{"formula": "gas-phase proton-transfer reaction Nb(NH2)Cl4 + NH3 → Nb(NH2)2Cl3 + HCl", "xc": "PBE0-D3(BJ)//ωB97X-D3(BJ)", "remark": "the same calculation in ωB97M-V missed its lab check on transition metals' reaction enthalpies", "enthalpy of reaction at 298 K [kJ mol⁻¹]": 47.9}
{"formula": "gas-phase ligand exchange Ni(CH2CHCH2)Cp + Al(C2H5)3 → Ni(C2H5)Cp + Al(CH2CHCH2)(C2H5)2", "xc": "ωB97M-V//ωB97X-D3(BJ)", "remark": "not checked against measurements", "enthalpy of reaction at 298 K [kJ mol⁻¹]": 80.2, "ΔG of reaction at 100 °C and 1 bar [kJ mol⁻¹]": 79.7, "ΔG of reaction at 200 °C and 1 bar [kJ mol⁻¹]": 78.9, "ΔG of reaction at 300 °C and 1 bar [kJ mol⁻¹]": 77.9, "ΔG of reaction at 400 °C and 1 bar [kJ mol⁻¹]": 76.9}
{"formula": "ligand-exchange pathway from RhCl(CO)2 + BBr3 to RhBr(CO)2 + BBr2Cl in the gas phase", "xc": "r2SCAN-D4//ωB97X-D3(BJ)", "remark": "not checked against measurements", "enthalpy of reaction at 298 K [kJ mol⁻¹]": -27.9}
{"formula": "the gas-phase silylation IrCl(CO)3 + SiH2Cl2 → Ir(SiHCl2)(CO)3 + HCl", "xc": "PBE0-D3(BJ)//ωB97X-D3(BJ)", "remark": "not checked against measurements", "enthalpy of reaction at 298 K [kJ mol⁻¹]": 15.3}
{"formula": "the gas-phase oxidative addition Ir(EtCp) + Cl2 → Ir(EtCp)Cl2", "xc": "CCSD(T)//ωB97X-D3(BJ)", "remark": "the same calculation in ωB97M-V missed its lab check on transition metals' reaction enthalpies; strong spin-orbit coupling is left out", "enthalpy of reaction at 298 K [kJ mol⁻¹]": -609.9}
{"formula": "the gas-phase reaction NiCp(NO) → NiCp + NO", "xc": "CCSD(T)//PBE0-D3(BJ)", "remark": "not checked against measurements; the program warned about an electronic state", "reaction enthalpy at 298 K [kJ mol⁻¹]": 337.1}
{"formula": "gas-phase ligand exchange Ta(N(CH3)2)5 + AlH(CH3)2 → TaH(N(CH3)2)4 + Al(N(CH3)2)(CH3)2", "xc": "PW6B95-D3(BJ)//ωB97X-D3(BJ)", "remark": "not checked against measurements", "enthalpy of reaction at 298 K [kJ mol⁻¹]": -25.7}
{"formula": "the gas-phase abstraction V(N(CH3)2)4 + H → V(CH3NCH2)(N(CH3)2)3 + H2", "xc": "PW6B95-D3(BJ)//ωB97X-D3(BJ)", "remark": "the same calculation in ωB97M-V missed its lab check on transition metals' reaction enthalpies; a ground state's spin is unsure", "enthalpy of reaction at 298 K [kJ mol⁻¹]": -99.2}